When TlFe3(SO4)2(OH)6 (R-3m) (at 300 K) is calculated with r2SCAN+U, the third-order force as a percentage of the second-order force for classical thermal displacements is 16, the Γ_4ph as a percentage of Γ_total for heat-carrying phonons is 19 and the coherence contribution to lattice thermal conductivity in percent is 27.
When SrZnF4 (I41/a) (at 300 K) is calculated with r²SCAN, the third-order force as a percentage of the second-order force for classical thermal displacements is 26, the Γ_4ph as a percentage of Γ_total for heat-carrying phonons is 18 and the coherence contribution to lattice thermal conductivity in percent is 24.
We ran r²SCAN on ZrSrTeO6 (P-31c) (T = 600 K) and found that its third-order force as a percentage of the second-order force for classical thermal displacements is 19, its Γ_4ph as a percentage of Γ_total for heat-carrying phonons is 10 and its coherence contribution to lattice thermal conductivity in percent is 14.
We ran r²SCAN on PtZnMgO4 (Imma) (T = 600 K) and found that its third-order force as a percentage of the second-order force for classical thermal displacements is 21, its Γ_4ph as a percentage of Γ_total for heat-carrying phonons is 12 and its coherence contribution to lattice thermal conductivity in percent is 3.
We ran r²SCAN on NbS (P-6m2) (at 600 K) and found that its third-order force as a percentage of the second-order force for classical thermal displacements is 20, its Γ_4ph as a percentage of Γ_total for heat-carrying phonons is 10 and its coherence contribution to lattice thermal conductivity in percent is 1.
When MoSI (F-43m) (T = 600 K) is calculated with r²SCAN, the third-order force as a percentage of the second-order force for classical thermal displacements is 18, the Γ_4ph as a percentage of Γ_total for heat-carrying phonons is 6 and the coherence contribution to lattice thermal conductivity in percent is 5.
We ran r2SCAN+rVV10 on Ca3TeSe2 (P-3m1) (T = 600 K) and found that its third-order force as a percentage of the second-order force for classical thermal displacements is 27, its Γ_4ph as a percentage of Γ_total for heat-carrying phonons is 16 and its coherence contribution to lattice thermal conductivity in percent is 5.
When MnBa2O4 (I4/mmm) (T = 300 K) is calculated with r2SCAN+U, the third-order force as a percentage of the second-order force for classical thermal displacements is 15, the Γ_4ph as a percentage of Γ_total for heat-carrying phonons is 6 and the coherence contribution to lattice thermal conductivity in percent is 6.